Li₂PbSbBi (P4mm) by PET-OMAD-S (machine-learned potential) => cell volume per atom 28 Å³ per atom